CoGeH2U in P6_3/mmc was studied in GGA-PBEsol, where its modulus of rigidity equals 62 GPa and its modulus of elasticity in tension equals 164 GPa.
LuAsO3 in Pnma was studied in r2SCAN meta-GGA, where its theoretical density equals 7.51 g/cm³, its energy relative to competing phases equals 77 meV/atom and its crystal binding energy relative to isolated atoms equals 5.70 eV/atom.
the holmium copper oxide HoCuO2 in R-3m was studied in HSE06 hybrid DFT (remark: 4f levels left out), where its computed minimum direct band gap equals 4.01 eV.
Within r2SCAN meta-GGA, Y2AgGaO5 in P31m (remark: or more) is found to have an effective hole mass m_h* along the direction of largest mass of 50 mₑ.
Sr16Au2Zr3Ti11O48 in P1 was studied in r2SCANh, where its theoretical density equals 5.61 g/cm³.
Within r2SCAN meta-GGA, Ca5Mo2Re6O32 in P-1 is found to have an atomic volume of 18.4 Å³ per atom.
A (113)-oriented surface of Al6La4O18Sr2 in Pm was studied in r2SCAN meta-GGA (remark: may be polar), where its surface energy equals 1.45 J m⁻².
Within HSE06 hybrid DFT, AlLiN4SiSn in I-4 is found to have a computed minimum direct band gap of 4.02 eV.
Within r2SCAN meta-GGA, a (001)-oriented surface of potassium tantalum phosphide KTaP2 in I-42d is found to have an ionization energy of 3.77 eV.
Within r2SCAN meta-GGA, the (01-12) surface of RbZr2S3 in P-3m1 is found to have a surface energy of 0.41 J m⁻².
OsPt7Ru8Sc15V in Cm was studied in r2SCAN meta-GGA, where its heat of formation equals -0.93 eV/atom.
tricadmium silicate in R3m was studied in r2SCAN meta-GGA (remark: no self-trapped carrier was found), where its electron self-trapping energy equals 0.00 eV.
Within band alignment in G0W0 (on r2SCAN's bands), a (100)-oriented surface of rubidium calcium tin oxide Rb2CaSnO4 in I-4 (remark: about 1.1 eV less on a face of like energy; a learned potential puts a cut that couldn't be used 0.06 J/m² lower) is found to have an IP (G0W0, most stable surface) of 7.95 eV and an electron affinity χ at the G_0W_0 level of 2.58 eV.
Within r2SCAN meta-GGA, NiSn4 intermetallic in I4_1/amd is found to have a theoretical density of 7.49 g/cm³, a crystal binding energy relative to isolated atoms of 3.52 eV/atom and an electronic density of states at the Fermi level N(E_F) of 0.413 per eV per atom.
CsS3Se in P1 was studied in r2SCAN+rVV10, where its net spin moment equals 0.00 μ_B/atom.
Within GGA-PBEsol, a (001)-oriented surface of BiLiO6SZn in Pnma is found to have a surface energy of 0.49 J m⁻².